DFT results

Formula, Space group, System, Method, Remark, Result
cubic BaZrO3, Pm-3m, +0.8% biaxial strain in the (110) plane, rigid-ion Morse (force field), -, E(ε) − E(0) 1.981 meV/atom; half-trace of the in-plane stress tensor (compression negative) 2.644 GPa
orthorhombic AuInSn, "Amm2, no. 38", under uniaxial strain of +1% in the [001] direction, PET-OMAD-S (machine-learned potential), -, E(ε) − E(0) 0.244 meV/atom; uniaxial stress σ (positive in tension) 0.327 GPa
orthorhombic Ti4CN3, "Cmmm, no. 65", "(100) in-plane biaxial strain of +1%, no out-of-plane cell relaxation", SevenNet-l3i5 (machine-learned potential), -, E(ε) − E(0) 3.916 meV/atom; half-trace of the in-plane stress tensor (compression negative) 6.315 GPa
Pt3Pd5, Cmm2, +2% biaxial strain in the (001) plane, EAM (force field), -, E(ε) − E(0) 11.32 meV/atom; half-trace of the in-plane stress tensor (compression negative) 5.973 GPa
tetragonal Ba2FeSnO6, "P4/mmm, no. 123", under uniaxial strain of -0.75% in the [001] direction, PET-OMat-S (machine-learned potential), -, E(ε) − E(0) 0.464 meV/atom; uniaxial stress σ (positive in tension) -1.397 GPa
tetragonal HfZrTi2O8, "I-4, no. 82", (001)-plane biaxial strain: -1.2%, DFT (PBE), -, E(ε) − E(0) 4.763 meV/atom; half-trace of the in-plane stress tensor (compression negative) -5.612 GPa
orthorhombic Ta3VO10, "Amm2, no. 38", "(001) in-plane biaxial strain of +1.6%, no out-of-plane cell relaxation", DFT (PBEsol), -, E(ε) − E(0) 5.097 meV/atom; half-trace of the in-plane stress tensor (compression negative) 3.055 GPa
galena (PbS), -, +2.4% [001]/[110] shear strain, optB86b-vdW, -, E(ε) − E(0) 0.907 meV/atom; τ_shear 0.462 GPa
tetragonal GeSiO4, "I-4, no. 82", (110)-plane biaxial strain: +0.75%, DFT (PBE), -, E(ε) − E(0) 0.271 meV/atom; half-trace of the in-plane stress tensor (compression negative) 0.538 GPa
trigonal Ge4S7Se, "P3m1, no. 156", (0001)-plane biaxial strain: +2%, MACE-MPA-0+D3(BJ) (machine-learned potential), -, E(ε) − E(0) 9.076 meV/atom; half-trace of the in-plane stress tensor (compression negative) 3.473 GPa
monoclinic Ba2LaTaO6, "C2/m, no. 12", (001)-plane biaxial strain: -1%, DFT (PBEsol), -, E(ε) − E(0) 1.928 meV/atom; half-trace of the in-plane stress tensor (compression negative) -1.796 GPa
orthorhombic CrMoN2, "Pmm2, no. 25", (001)-plane biaxial strain: +1%, PET-OMat-S (machine-learned potential), -, E(ε) − E(0) 3.901 meV/atom; half-trace of the in-plane stress tensor (compression negative) 6.765 GPa
monoclinic AlBN2, "Cm, no. 8", (001)-plane biaxial strain: +0.5%, PET-OMat-S (machine-learned potential), -, E(ε) − E(0) 0.679 meV/atom; half-trace of the in-plane stress tensor (compression negative) 2.468 GPa
Ga7AlN8, Cm, -1% uniaxial strain along [010], GFN1-xTB (tight binding), -, E(ε) − E(0) 0.584 meV/atom; uniaxial stress σ (positive in tension) -1.458 GPa
trigonal Hg6SeS2Te3, "P31m, no. 157", "(10-10) in-plane biaxial strain of -2.25%, no out-of-plane cell relaxation", Stillinger-Weber (force field), -, E(ε) − E(0) 10.57 meV/atom; half-trace of the in-plane stress tensor (compression negative) -2.638 GPa
trigonal MgZn7O8, "P3m1, no. 156", "(0001) in-plane biaxial strain of -3%, no out-of-plane cell relaxation", DFT (PBEsol), doubtful, E(ε) − E(0) 23.59 meV/atom